Computed values

Calculations on H interstitial in the interfacial region of amorphous SiO2 on the (010) surface of β-Ga2O3 (5.3 Å into the β-Ga2O3 from interface 2, bonded to 1 O at charge +1, bonded to 1 O at charge -1) with HISS (remark: one site in one model; shallow levels aren't counted; the H stays a proton, with its electrons on the stack's own atoms) yield a stable defect charge with Fermi energy at the valence band top of β-Ga2O3 of 1 e and a stable charge state q for EF at conduction-band minimum of β-Ga2O3 of -1 e.

With HISS, we obtain for N on O's site near the interface of amorphous Al2O3 on β-Ga2O3(-201) (3.3 Å from interface 1 on the β-Ga2O3 side) (remark: one site in one model; shallow levels aren't counted; includes a wider rearrangement of the stack; a more oxidized form may be more stable; a charge that is stable in HSE06 wasn't tried in r2SCAN) a stable defect charge with Fermi energy at the valence band top of β-Ga2O3 of 5 e and a stable charge state q for EF at conduction-band minimum of β-Ga2O3 of -1 e.